Calculated properties

* reactant complex of the gas-phase reaction Ru(C2H5)Cp(CO)2 + Si(OH)4 → Ru(OSi(OH)3)(C2H5)(CO)2 + CpH, singlet; second reactant: a molecular model of a silanol, in a model with no Si-H; surface modeled: silica: ωB97X-D3(BJ) H–C separation for the bond created by the reaction 2.84 angstrom, Mayer bond order (MBO) of the H–C bond created during the reaction 0.02
* non-crystalline In–Ga–Zn oxide with [In]:[Ga]:[Zn] = 1:1:4, O atom (bonded to 1 In and 2 Zn; to 1 In and 3 Zn without the defect; 2.42 Å from the defect) at interstitial H (charge -1; as a hydroxyl; nearest metals Zn at 2.4 Å, Zn at 2.6 Å, Zn at 2.6 Å, Ga at 2.7 Å and In at 2.7 Å): r2SCAN (remark: not checked against measurements; a learned potential made the glass; the structure isn't a minimum in HSE06; it may ionize in a larger cell; metals trap two of the electrons, and in HSE06 such forms are almost never as stable as charge +1; without the cell's charged background, about 0.2 eV higher per unit of positive charge; with the core hole its sign may differ) O 1s binding energy shift in the initial-state approximation, relative to the O mean in the pristine film -0.33 eV, ΔEB(O 1s, initial state) with respect to the same site in the defect-free cell -0.49 eV